DFT results

Q: What does G₀W₀@r2SCAN (with r2SCAN's spin-orbit coupling added) give for B7 Be3 N7 Te3 [No. 2]?
A: The calculated direct QP gap (G₀W₀+SOC) is 3.63 eV and the calculated offset of the smallest direct gap above the band gap in G0W0 with SOC is 0.70 eV.

Q: What does GGA-PBEsol give for Ta6AlBi [P4/mmm]?
A: The density is 14.31 g/cm³, the ΔE vs. competing phases is 47 meV per atom and the density of states at the Fermi level is 0.69 per eV per atom.

Q: What does r2SCAN+rVV10 give for the (100) surface of PtBr2F2 [C2/c]?
A: The CBM depth below vacuum (semi-local functional) is 5.69 eV and the semi-local DFT ionization potential (IP) is 7.27 eV.

Q: What does r2SCANh give for Ag15 N32 P15 Si1 Zn1 [No. 82]?
A: The calculated band gap is 3.01 eV.

Task: estimate the r2SCAN meta-GGA result for the (100) Al3 N5 Sn1 Zn1 surface [No. 82].
Answer: surface formation energy 2.76 J/m2

Task: estimate the r2SCAN+rVV10 result for B1 F7 Sn2 [No. 11] (NM calculation).
Answer: E$_{f}$ -2.72 eV per atom

Task: estimate the r2SCAN meta-GGA result for the (101) Ca1 Pd1 Si2 Zn1 surface [No. 119].
Answer: surface formation energy 1.21 J/m2

Experimentally, HfTiO4 (Pbcn) has a density of 7.21 g/cm³.
Q: What does r2SCAN meta-GGA give for hafnium titanate [No. 119]?
A: The density is 6.33 g/cm³ and the cohesive energy per atom is 7.25 eV per atom.

Task: estimate the r2SCAN+U+rVV10 result for the (001) vanadium dioxide fluoride surface [No. 15].
Answer: surface formation energy 0.25 J/m2

Q: What does r2SCAN meta-GGA give for La2Ir3Ga [R-3m]?
A: The B$_{0}$ is 152 GPa.

Q: What does RPBE give for Ag14 Ca2 Pd3 [No. 166] (remark: −0.87 eV on another face)?
A: The ΔE$_{ads}$(CO) at the RPBE level is -1.17 eV.

Task: estimate the a learned potential (on structures that it relaxed and DFT didn't) result for Fe1 Ga1 O6 Y2 [No. 157] (ion: O, by: vacancy, directions: 1).
Answer: E$_{m}$(V_O) along the lowest-barrier path (MLIP) 1.11 eV